First-principles data

Within r2SCAN+D3(BJ)-ATM, the (001) surface of BaTiO3 in C2/m (12.1 Å film) is found to have a γ_surf of 0.8 J m-2.
trigonal YH₆Cu₃O₆Cl₃ in P3̄m1 was studied in LDA+U (remark: not the ground state), where its max. atomic spin moment m_s equals 0.684 μB.
Fe6Co4PtNi in P4mm was studied in r2SCAN+SOC, where its N(E) within ~0.4 eV of E_F equals 0.597 states/eV per atom, its max. atomic spin moment m_s equals 3.223 μB and its largest absolute orbital contribution to an atom's magnetic moment equals 0.066 μB.
trigonal ordered In₀.₇₅Ga₀.₂₅As in P3m1 was studied in DFT (r2SCAN), where its heat of formation equals -0.4 eV/atom.
A (100)-oriented surface of tetragonal Zr₄RhGe in I422 (6.5 Å thin film) was studied in r2SCAN+SOC, where its work function φ equals 3.2 eV.
Within DFT (PBEsol), tetragonal Y₂Sc₃ in I4/mmm is found to have a computed bandgap of 0.0 eV.
Substitutional zinc on the palladium site in tetragonal BaPd₂P in I4₁/amd (1 in every 16 substituted) was studied in DFT (PBEsol), where its energy of substitution equals 0.2 eV.
A (110)-oriented slab of MgScGa (approximately 9 Å thick) was studied in HSE12, where its IP equals 4.3 eV.
Within r2SCAN+SOC, the (110) surface of MgSc3Ir2 in P4/mmm (6.6 Å film) (remark: doubtful) is found to have a N(E) within ~0.2 eV of E_F of 0.822 states/eV per atom.
A (110)-oriented surface of tetragonal LaYAgCu in P4mm (7.5 Å thin film) was studied in HISS, where its work function φ equals 3.1 eV.
Substitutional niobium on the zirconium site in tetragonal ZrTiZnGa in I4̄m2 (1 in every 8 substituted) was studied in DFT (PBEsol), where its N(E) within ~0.4 eV of E_F equals 0.752 states/eV per atom.
Substitutional ruthenium on the niobium site in cubic NbIr₃ in Pm3̄m (1 in every 8 substituted) was studied in hybrid DFT (HSE06), where its energy of substitution equals 4.2 eV.
The (001) surface of GeSi3 in Pmmn (5.5 Å film, hydrogen-capped) was studied in hybrid DFT (HSE06) (remark: doubtful: the cell's symmetry or starting geometry may have kept it from a lower structure), where its surface formation energy with respect to the bulk and H₂ molecules equals 0.558 J m-2.
Within DFT (LDA), substitutional platinum on the aluminum site in cubic Mn₂CoAl in F4̄3m (1 in every 8 substituted) is found to have a computed occupied-unoccupied gap of 0.000 eV.
Within DFT (r2SCAN), the (010) surface of Ca2LaIr in Pnma (14.4 Å film) is found to have a γ_surf of 0.6 J m-2.
Within rVV10, ScBi4SbTe9 in Cm is found to have a heat of formation of -0.4 eV/atom.
Within DFT (PBEsol), rhombohedral CaScS₂ in R3̄m is found to have a N(E) within ~0.4 eV of E_F of 0.396 states/eV per atom.
Within SevenNet-0 (machine-learned potential), rhombohedral CoRh₂SeS₃ in R3̄m is found to have a bulk elastic modulus of 98 GPa.
Within DFT (PBEsol), the (110) surface of Y2ScInN4 in Pmm2 (8.4 Å film) is found to have a γ_surf of 2.2 J m-2.
Within r2SCAN+D3(BJ), substitutional sulfur on the selenium site (site 2 of 5) in trigonal ordered In₀.₈₇₅Ga₀.₁₂₅Te₀.₃₇₅Se₀.₆₂₅ in P3m1 (1 in every 15 substituted) is found to have an a-axis lattice constant of 4.097 Å, a lattice parameter c of 34.32 Å, an average bond length at the dopant site (3 nearest neighbors) of 2.560 Å and a change in cell volume per atom of -0.447 %.
Within vdW-DF3-opt1, substitutional selenium on the nitrogen site (site 2 of 5) in rhombohedral ordered Hf₀.₆Zr₀.₂Ti₀.₂N in R3m (1 in every 20 substituted) is found to have a N(E) within ~0.4 eV of E_F of 0.341 states/eV per atom.
Neutral antisite zirconium on the platinum sublattice (next to 4 Pt, 7 Zn and 1 Zr) in monoclinic ZrPt₆Zn₅ in C2/m (supercell of 36 atoms) was studied in BEEF-vdW, where its N(E) within ~0.4 eV of E_F equals 0.326 states/eV per atom.
Within DFT (PBEsol), rhombohedral Cr₂GaN in R3m is found to have a bulk elastic modulus of 194 GPa.
Cu substituting for Ti in L12 TiPd3 in Pm-3m (1 in 8) was studied in DFT (r2SCAN), where its N(E) within ~0.4 eV of E_F equals 0.405 states/eV per atom.